DFT-r2SCAN predicts that substitutional As on the In site (As<sub>In</sub>) in InTe [Fm-3m] (doped with 6.25% arsenic) (remark: doubtful: this method may have relaxed the cell to another structure than the given one) has a DOS near E<sub>F</sub> (about ±0.4 eV) of 0.421 states/eV per atom. TASK predicts that BeCu2SnSe4 [I-4] has a calculated energy of the lowest unoccupied state relative to the highest occupied state of 0.745 eV. PET-OMat-S (machine-learned potential) predicts that substitutional Bi on the Se site (Bi<sub>Se</sub>) (4-fold site) in CsSe<sub>3</sub>YZn [Cmcm] (1 out of 18) has a ΔE<sub>sub</sub> of 3.0 eV. DFT-r2SCAN predicts that F<sub>7</sub>RbSc<sub>2</sub> [Cmmm] (remark: doubtful) has a directionally averaged hole effective mass (harmonic mean) of 4.632 m0. DFT-PBEsol gives the (11-20) facet of AlFeMnMoV [R3m] (film thickness 4.1 Å) a surface energy σ of 2.8 J/m². MEAM (force field) gives CoFe<sub>3</sub>Mn<sub>3</sub> [R3m] (remark: not the ground state) a C44 of 35.51 GPa, a ν (Hill average) of 0.370, a polycrystalline longitudinal elastic wave velocity v<sub>l</sub> of 5.349 km/s, a polycrystalline shear wave velocity of 2.426 km/s and a Debye temperature from elastic constants of 356.4 K. DFT-r2SCAN predicts that a neutral Ba-site vacancy (V<sub>Ba</sub>) (next to 4 H) in Ba<sub>8</sub>H<sub>2</sub>OSb<sub>4</sub> [I4/mmm] (30 atoms per supercell) (remark: doubtful: the moment doesn't fit the electron count, so bands are partly filled on this k-mesh) has a total spin magnetic moment of the cell of 1.108 Bohr magnetons and a maximum local spin moment of 0.174 Bohr magnetons. DFT-r2SCAN gives B substituting for C in LiCoC4O4 [P-43m] (6.25% B) a total spin magnetic moment of the cell of 1.003 Bohr magnetons and a maximum local spin moment of 0.505 Bohr magnetons. HSE03 gives the (010) facet of Ag<sub>4</sub>La<sub>5</sub> [C2/m] (film thickness 6.0 Å) a DOS near E<sub>F</sub> (about ±0.2 eV) of 0.988 states/eV per atom. DFT-HSE06 predicts that the (110) surface of NbRh4Al5 [P4/mmm] (4.2 Å film) (remark: doubtful: the k-mesh, or the interpolation on it, may be too coarse) has a DOS near E<sub>F</sub> (about ±0.2 eV) of 0.292 states/eV per atom. DFT-PBEsol predicts that the (11-20) facet of CoRh<sub>4</sub> [R-3m] (film thickness 7.9 Å) has a work function φ of 4.5 eV. PBEsol+DMFT predicts that AlCo<sub>3</sub> [P-6m2] has a maximum dynamically screened moment of a d shell in the paramagnetic state of 0.833 Bohr magnetons, a maximum equal-time d-shell moment of 1.637 Bohr magnetons and a quasiparticle mass renormalization of 2.046. HISS+SOC predicts that the (100) facet of ordered InAs<sub>0.2</sub>Sb<sub>0.8</sub> [I-4] (film thickness 10.2 Å) (remark: doubtful: the cells may differ in a second way, such as a distortion that only some of them made, so their differences needn't come from the stated change) has a conduction band minimum below the vacuum level of 3.9 eV. DFT-PBEsol predicts that a neutral S-on-Ag antisite defect (S<sub>Ag</sub>) in AgMnS<sub>4</sub>Ti [Imma] (28 atoms per supercell) has a DOS near E<sub>F</sub> (about ±0.4 eV) of 0.438 states/eV per atom, a spin polarisation of the electronic states near the Fermi level of 7.91 %, a total spin magnetic moment of the cell of 0.584 Bohr magnetons and a maximum local spin moment of 2.945 Bohr magnetons. DFT-r2SCAN predicts that the (110) facet of AlCY [Cmcm] (film thickness 16.2 Å) has a ⟨d<sub>NN</sub>⟩ of 2.154 Å, a slab thickness between the outermost nuclei of 15.35 Å and a minimum interatomic distance of 1.970 Å. mBEEF predicts that AgAuPd<sub>2</sub>V<sub>2</sub> [C2] has a net magnetic moment μ of 0.6 μ_B/atom.